DFT results

compound  case  method  remark  result
α-cristobalite SiO2(101) with 4.9 single silanols per nm²  reaction O-[C3H9Si]* + MoCl5 → O-MoCl4* + [C3H9Si]Cl at a full inhibitor layer of (dimethylamino)trimethylsilane (bound by SiMe3(NMe2) + H* → SiC3H9* + C2H7N; 2.5 per nm²), less one molecule per cell,, 1.63 nm² cell  r²SCAN+rVV10  an unconfirmed saddle  QTAIM charge of the reacting O atom at the transition state -1.46 e; QTAIM charge of the reacting Si atom at the transition state 2.83 e; QTAIM charge of the reacting Mo atom at the transition state 2.20 e; QTAIM charge of the reacting Cl atom at the transition state -0.51 e
W native oxide, modeled as a-WO3 with 4.1 OH/nm²  reaction O-[C5H13O2Si]* + HfCl4 → O-HfCl3* + [C5H13O2Si]Cl at a full inhibitor layer of trimethoxy(propyl)silane (bound by Si(nPr)(OMe)3 + H* → SiC5H13O2* + CH4O; 2.0 per nm²), lateral cell area 1.46 nm², under 10 Pa of gas  transition-state theory on HSE06-D3(BJ)//r²SCAN+rVV10  not checked against measurements; from a constrained structure, not a true saddle; one patch of a glass that a learned potential made; with estimated vibrations  log10 of the first-order rate constant for reaction of the adsorbed species, in s⁻¹, at 250 °C -10.8
amorphous HfO2 film surface with an areal OH density of 6.7/nm²  reaction [C6H6N]* + GaCl3 → Cl* + [C6H6N]GaCl2 at a full inhibitor layer of aniline (bound by aniline + OH* → C6H6N* + H2O; 4.2 per nm²), less one molecule per cell,, simulation cell cross-section 1.19 nm²  ωB97M-V//r²SCAN+rVV10  not checked against measurements; one patch of a glass that a learned potential made  energy of the separated products relative to the separated reactants 0.00 eV
OH-terminated hexagonal La2O3(0001) at a coverage of 10.0 OH nm⁻²  MoCl5 adsorbed on a full inhibitor layer of butanethiol (bound by BuSH + OH* → C4H9S* + H2O; 5.8 per nm²), simulation cell cross-section 1.20 nm²  transition-state theory on r²SCAN+rVV10  not checked against measurements; the slab has a lower form; the surface has many forms, and lower ones may exist; with estimated vibrations  log10[k_des,mol (s⁻¹)] at 250 °C 12.8
bare Cu(111)  reaction Ir(MeCp)(chd) → C12H14Ir* + H* (by C-H scission; Ir(MeCp)(chd) = (1,3-cyclohexadiene)(methylcyclopentadienyl)iridium) at a full inhibitor layer of aniline (bound by aniline → C6H6N* + ½ H2; 5.4 per nm²), less one molecule per cell,, 1.48 nm² cell  optB88-vdW//r²SCAN+rVV10  not checked against measurements  E_TS relative to the separated reactants 2.15 eV; surface reaction barrier starting from the adsorbed state 2.94 eV; TS energy on the inhibited surface relative to that on the uninhibited surface, each at its best site 1.76 eV; ΔE, separated reactants → adsorbed products 1.70 eV
2×1 reconstruction of the Si0.5Ge0.5 (100) surface terminated with one hydrogen per dimerized atom  reaction Ge-H* + MoO2Cl2 → Ge-(MoO2Cl2·H)*, lateral cell area 1.22 nm², under 10 Pa of gas  transition-state theory on rev-vdW-DF2//r²SCAN+rVV10  this method missed its lab check on sticking probabilities; one random arrangement of the alloy; the product can fall back, so it assumes a further step that takes 1 s; with estimated vibrations  log10 of the net turnover frequency in s⁻¹ at 150 °C, neglecting competing reactions -12.7; log10 of the net turnover frequency in s⁻¹ at 250 °C, neglecting competing reactions -12.8; log10 of the net turnover frequency in s⁻¹ at 350 °C, neglecting competing reactions -12.9; log10 of the net turnover frequency in s⁻¹ at 450 °C, neglecting competing reactions -13.0
bare Co(0001) vs. a-SiO2 (4.1 OH/nm²)  initial uptake of tetraisopropoxohafnium with no inhibitor, 10 Pa precursor partial pressure  transition-state theory on r²SCAN+rVV10 (no better than guessing on published processes)  this method missed its lab check on sticking probabilities; first steps on ideal surfaces, not a film's selectivity; one patch of a glass that a learned potential made; the slab has a lower form; this approach missed its lab check on selectivity; uptake on Co(0001) may be too high  log10 of the uptake selectivity for Co(0001) over SiO2 (ratio of rates) at 150 °C 0.0; log10 of the uptake selectivity for Co(0001) over SiO2 (ratio of rates) at 250 °C 0.0; log10 of the uptake selectivity for Co(0001) over SiO2 (ratio of rates) at 350 °C 0.0
bare TiN(100) surface  reaction C5H9O2* → C4H9* + CO2 at a full inhibitor layer of pivalic acid (bound by tBuCOOH → C5H9O2* + ½ H2; 3.9 per nm²), simulation cell cross-section 1.78 nm²  r²SCAN+rVV10  this method missed its lab check on layers' densities and losses; from a constrained structure, not a true saddle; its electronic state is in doubt; the path was followed in a higher electronic state; the saddle may be that of another motion  kinetic barrier 3.34 eV
bare W(110)  reaction C3H7O* + H2O → iPrOH + OH* at a full inhibitor layer of isopropanol (bound by iPrOH → C3H7O* + ½ H2; 4.0 per nm²), 1.48 nm² cell  rev-vdW-DF2//r²SCAN+rVV10  r2SCAN+rVV10 missed its lab check on layers' densities and losses; includes a rearrangement of the surface; the top comes before the co-reactant splits  surface reaction barrier starting from the adsorbed state 0.22 eV
bare Co(0001)  reaction CoCp(CO)2 → Co(C5H5)(CO)* + CO* (CoCp(CO)2 = dicarbonyl(cyclopentadienyl)cobalt) at a full inhibitor layer of acetylacetone (enol) (bound by Hacac → C5H7O2* + ½ H2; 2.7 per nm²), less one molecule per cell,, 1.47 nm² cell, gas at 10 Pa  transition-state theory on rev-vdW-DF2//r²SCAN+rVV10  not checked against measurements; a structure isn't fully relaxed; from a constrained structure, not a true saddle; the product can fall back, so it assumes a further step that takes 1 s; with estimated vibrations  log10 of the net turnover frequency in s⁻¹ at 150 °C, neglecting competing reactions -3.4; log10 of the net turnover frequency in s⁻¹ at 250 °C, neglecting competing reactions -2.7; log10 of the net turnover frequency in s⁻¹ at 350 °C, neglecting competing reactions -2.2
product state of O-H* + RuCp2 → O-Ru(C5H5)* + CpH on amorphous Al2O3 with 7.2 OH per nm²  reaction Ru(C5H5)* + H2 → RuH* + CpH, simulation cell cross-section 1.11 nm²  HSE06-D3(BJ)//r²SCAN+rVV10  not checked against measurements; a lower path may exist; one patch of a glass that a learned potential made; the slab has a lower form  E_TS relative to the separated reactants 1.16 eV
bare Ru(0001)  reaction Ru(tmm)(CO)3 → C7H5O3Ru* + H* (by C-H scission; Ru(tmm)(CO)3 = tricarbonyl(trimethylenemethane)ruthenium) at a full inhibitor layer of pinacolborane (bound by HBpin → BC6H12O2* + ½ H2; 2.5 per nm²), 1.57 nm² cell  r²SCAN+rVV10  the inhibitors move aside, over an unknown barrier  reacting C-H distance at the transition state 1.65 angstrom; reacting H-Ru distance at the transition state 1.63 angstrom; reacting C-Ru distance at the transition state 2.08 angstrom
Mo(110)-(2×1)-O (0.5 ML, threefold hollow sites)  reaction HfCp(NMe2)3 → Hf(NMe2)3* + C5H5* (HfCp(NMe2)3 = (cyclopentadienyl)tris(dimethylamido)hafnium), lateral cell area 1.12 nm², under 10 Pa of gas  transition-state theory on optB88-vdW//r²SCAN+rVV10  r2SCAN+rVV10 missed its lab check on sticking probabilities; a higher saddle may lie on the way; crowded by its periodic images; the saddle may be that of another motion; with estimated vibrations  log10 of the first-order rate constant for reaction of the adsorbed species, in s⁻¹, at 250 °C 4.6
model Ru native oxide: disordered RuO2 overlayer on Ru(0001), 3.8 OH per nm²  reaction RuCpEt(CO)2 → C9H9O2Ru* + H* (by C-H scission; RuCpEt(CO)2 = dicarbonyl(cyclopentadienyl)(ethyl)ruthenium), simulation cell cross-section 1.57 nm²  r²SCAN+rVV10  this method missed its lab check on barriers; one patch of a glass that a learned potential made  surface reaction barrier starting from the adsorbed state 0.84 eV; E_TS relative to the separated reactants -0.29 eV
β-Si3N4(0001) with 6.0 OH and 6.0 NH per nm², carrying the product of O-H* + Mo(NtBu)2(NMe2)2 → O-Mo(NtBu)2(NMe2)* + HNMe2  reaction Mo(NtBu)2(NMe2)* + H2 → MoH(NtBu)(NHtBu)(NMe2)*, simulation cell cross-section 1.50 nm²  r²SCAN+rVV10  the precursor's own reaction is doubtful; the slab has a lower form  QTAIM charge of the reacting Mo atom at the transition state 2.31 e; QTAIM charge of the reacting N atom at the transition state -1.16 e
bare Pt(111) slab  reaction Hf(NMe2)4 → Hf(NMe2)3* + NMe2* (Hf(NMe2)4 = tetrakis(dimethylamido)hafnium) at a full inhibitor layer of pyridine (bound by pyridine → C5H4N* + ½ H2; 4.2 per nm²), simulation cell cross-section 1.67 nm²  rev-vdW-DF2//r²SCAN+rVV10  not checked against measurements; from a constrained structure, not a true saddle  E_TS relative to the separated reactants 2.88 eV; surface reaction barrier starting from the adsorbed state 3.46 eV; TS energy on the inhibited surface relative to that on the uninhibited surface, each at its best site 5.44 eV